First-principles data

Calculations on Ru₂B₃ (P6₃/mmc) with r2SCAN + SOC + Boltzmann transport (remark: the same calculation in r2SCAN missed its lab check) yield an electrical resistivity due to phonon scattering at 673 K, current along a of 12.0 uOhm cm, a ρc(673 K), phonon-limited of 24.8 uOhm cm and a direction-averaged phonon-limited resistivity at 673 K of 14.5 uOhm cm.
Calculations on SrAu₅ (P6/mmm) with r2SCAN + Boltzmann transport (remark: this method missed its lab check) yield an electrical resistivity due to phonon scattering at 673 K, current along a of 52.0 uOhm cm, a ρc(673 K), phonon-limited of 18.9 uOhm cm and a direction-averaged phonon-limited resistivity at 673 K of 32.8 uOhm cm.
With PBEsol + Boltzmann transport, we obtain for CaNi₂P₂ (I4/mmm) (remark: the same calculation in r2SCAN missed its lab check) an electrical resistivity due to phonon scattering at 673 K, current along a of 40.2 uOhm cm, a ρc(673 K), phonon-limited of 20.7 uOhm cm and a direction-averaged phonon-limited resistivity at 673 K of 30.6 uOhm cm.
With r2SCAN + SOC + Boltzmann transport, we obtain for Ta2Be (I4/mcm) (remark: the same calculation in r2SCAN missed its lab check; the mean free path is too short for Boltzmann transport to be reliable) an electrical resistivity due to phonon scattering at 673 K, current along a of 97.9 uOhm cm, a ρc(673 K), phonon-limited of 62.3 uOhm cm and a direction-averaged phonon-limited resistivity at 673 K of 82.3 uOhm cm.
Calculations on W₂CoB₂ (Immm) with RPBE + Boltzmann transport (remark: the same calculation in r2SCAN missed its lab check) yield an electrical resistivity due to phonon scattering at 673 K, current along a of 51.5 uOhm cm, a phonon-limited electrical resistivity along b at 673 K of 36.6 uOhm cm, a ρc(673 K), phonon-limited of 68.4 uOhm cm and a direction-averaged phonon-limited resistivity at 673 K of 48.9 uOhm cm.
With r2SCAN + Boltzmann transport, we obtain for Ti₃SiC₂ MAX phase (remark: this method missed its lab check) an electrical resistivity due to phonon scattering at 673 K, current along a of 44.4 uOhm cm, a ρc(673 K), phonon-limited of 60.0 uOhm cm and a direction-averaged phonon-limited resistivity at 673 K of 48.6 uOhm cm.
With r2SCAN + SOC + Boltzmann transport, we obtain for LaPd₂Si₂ (I4/mmm) (remark: the same calculation in r2SCAN missed its lab check) an electrical resistivity due to phonon scattering at 673 K, current along a of 60.6 uOhm cm, a ρc(673 K), phonon-limited of 26.5 uOhm cm and a direction-averaged phonon-limited resistivity at 673 K of 42.4 uOhm cm.
With r2SCAN + Boltzmann transport, we obtain for Zr₄Al₃ (P6/mmm) (remark: this method missed its lab check) an electrical resistivity due to phonon scattering at 673 K, current along a of 72.5 uOhm cm, a ρc(673 K), phonon-limited of 36.8 uOhm cm and a direction-averaged phonon-limited resistivity at 673 K of 54.8 uOhm cm.
Calculations on YNi4Si (Cmmm) (with the a axis shorter than b) with PBEsol + Boltzmann transport (remark: the same calculation in r2SCAN missed its lab check) yield an electrical resistivity due to phonon scattering at 673 K, current along a of 44.7 uOhm cm, a phonon-limited electrical resistivity along b at 673 K of 28.7 uOhm cm, a ρc(673 K), phonon-limited of 36.1 uOhm cm and a direction-averaged phonon-limited resistivity at 673 K of 35.3 uOhm cm.
With RPBE + Boltzmann transport, we obtain for L10 TiGa (remark: the same calculation in r2SCAN missed its lab check) an electrical resistivity due to phonon scattering at 673 K, current along a of 33.9 uOhm cm, a ρc(673 K), phonon-limited of 73.3 uOhm cm and a direction-averaged phonon-limited resistivity at 673 K of 41.3 uOhm cm.
Calculations on NbS (P6̄m2) with PBEsol + Boltzmann transport (remark: the same calculation in r2SCAN missed its lab check) yield an electrical resistivity due to phonon scattering at 673 K, current along a of 48.4 uOhm cm, a ρc(673 K), phonon-limited of 27.5 uOhm cm and a direction-averaged phonon-limited resistivity at 673 K of 38.7 uOhm cm.
Calculations on tetragonal YC₂ (I4/mmm) with r2SCAN + Boltzmann transport (remark: this method missed its lab check) yield an electrical resistivity due to phonon scattering at 673 K, current along a of 45.7 uOhm cm, a ρc(673 K), phonon-limited of 24.8 uOhm cm and a direction-averaged phonon-limited resistivity at 673 K of 35.7 uOhm cm.
Calculations on Zr₂Si (I4/mcm) with RPBE + Boltzmann transport (remark: the same calculation in r2SCAN missed its lab check) yield an electrical resistivity due to phonon scattering at 673 K, current along a of 81.5 uOhm cm, a ρc(673 K), phonon-limited of 29.1 uOhm cm and a direction-averaged phonon-limited resistivity at 673 K of 50.9 uOhm cm.
With r2SCAN + Boltzmann transport, we obtain for Cu₂Cd Laves phase (P6₃/mmc) (remark: this method missed its lab check) an electrical resistivity due to phonon scattering at 673 K, current along a of 14.9 uOhm cm, a ρc(673 K), phonon-limited of 19.3 uOhm cm and a direction-averaged phonon-limited resistivity at 673 K of 16.1 uOhm cm.
With r2SCAN + Boltzmann transport, we obtain for LuRh₃B₂ (P6/mmm) (remark: this method missed its lab check; the mean free path is too short for Boltzmann transport to be reliable) an electrical resistivity due to phonon scattering at 673 K, current along a of 213 uOhm cm, a ρc(673 K), phonon-limited of 39.1 uOhm cm and a direction-averaged phonon-limited resistivity at 673 K of 85.8 uOhm cm.
Calculations on S-phase Al₂CuMg with PBEsol + Boltzmann transport (remark: the same calculation in r2SCAN missed its lab check) yield an electrical resistivity due to phonon scattering at 673 K, current along a of 13.0 uOhm cm, a phonon-limited electrical resistivity along b at 673 K of 20.5 uOhm cm, a ρc(673 K), phonon-limited of 11.7 uOhm cm and a direction-averaged phonon-limited resistivity at 673 K of 14.2 uOhm cm.
With PBEsol + Boltzmann transport, we obtain for Pd2Si (P-62m) (remark: the same calculation in r2SCAN missed its lab check) an electrical resistivity due to phonon scattering at 673 K, current along a of 53.1 uOhm cm, a ρc(673 K), phonon-limited of 38.9 uOhm cm and a direction-averaged phonon-limited resistivity at 673 K of 47.3 uOhm cm.
Calculations on B31 NiSi with r2SCAN + Boltzmann transport (remark: this method missed its lab check) yield an electrical resistivity due to phonon scattering at 673 K, current along a of 21.8 uOhm cm, a phonon-limited electrical resistivity along b at 673 K of 23.6 uOhm cm, a ρc(673 K), phonon-limited of 23.2 uOhm cm and a direction-averaged phonon-limited resistivity at 673 K of 22.9 uOhm cm.
With RPBE + Boltzmann transport, we obtain for CrB-type CaSi (remark: the same calculation in r2SCAN missed its lab check) an electrical resistivity due to phonon scattering at 673 K, current along a of 94.3 uOhm cm, a phonon-limited electrical resistivity along b at 673 K of 161 uOhm cm, a ρc(673 K), phonon-limited of 58.6 uOhm cm and a direction-averaged phonon-limited resistivity at 673 K of 88.5 uOhm cm.
Calculations on ScOs2 (P63/mmc) with PBEsol + Boltzmann transport (remark: the same calculation in r2SCAN missed its lab check; the mean free path is too short for Boltzmann transport to be reliable) yield an electrical resistivity due to phonon scattering at 673 K, current along a of 200 uOhm cm, a ρc(673 K), phonon-limited of 75.4 uOhm cm and a direction-averaged phonon-limited resistivity at 673 K of 129 uOhm cm.
With r2SCAN + SOC + Boltzmann transport, we obtain for o-ScRuSi (remark: the same calculation in r2SCAN missed its lab check; the mean free path is too short for Boltzmann transport to be reliable) an electrical resistivity due to phonon scattering at 673 K, current along a of 340 uOhm cm, a phonon-limited electrical resistivity along b at 673 K of 101 uOhm cm, a ρc(673 K), phonon-limited of 182 uOhm cm and a direction-averaged phonon-limited resistivity at 673 K of 164 uOhm cm.
With PBEsol + Boltzmann transport, we obtain for Ta2N (P-3m1) (remark: the same calculation in r2SCAN missed its lab check) an electrical resistivity due to phonon scattering at 673 K, current along a of 43.6 uOhm cm, a ρc(673 K), phonon-limited of 27.5 uOhm cm and a direction-averaged phonon-limited resistivity at 673 K of 36.4 uOhm cm.
Calculations on SnP (I4mm) with RPBE + Boltzmann transport (remark: the same calculation in r2SCAN missed its lab check) yield an electrical resistivity due to phonon scattering at 673 K, current along a of 18.2 uOhm cm, a ρc(673 K), phonon-limited of 161 uOhm cm and a direction-averaged phonon-limited resistivity at 673 K of 25.8 uOhm cm.
Calculations on PdBi (P6₃/mmc) with PBEsol + Boltzmann transport (remark: the same calculation in r2SCAN missed its lab check) yield an electrical resistivity due to phonon scattering at 673 K, current along a of 23.9 uOhm cm, a ρc(673 K), phonon-limited of 30.9 uOhm cm and a direction-averaged phonon-limited resistivity at 673 K of 25.9 uOhm cm.